Calculated properties

We ran r2SCAN on Al2Au5Zn5 in R-3m and found that its interband part of Im ε(ω) at a photon energy of 3 eV is 8.7 and its interband part of Im ε(ω) at a photon energy of 5 eV is 3.6.
When Mn5V4Zr in P4/mmm is calculated with r2SCAN, the L* is 75, the colour parameter a* is 1, the colour coordinate b* is 0.00 and the chroma C* is 1.
When Ca2Mg3Ga2 in C2/m is calculated with r2SCAN, the interband part of Im ε(ω) at a photon energy of 3 eV is 7.1 and the interband part of Im ε(ω) at a photon energy of 5 eV is 3.7.
We ran r2SCAN on Ag4Mg6Sr in P-6m2 and found that its reflectivity at 450 nm is 70 %, its reflectivity at 550 nm is 80 %, its reflectivity at 633 nm is 84 % and its reflectivity at 650 nm is 85 %.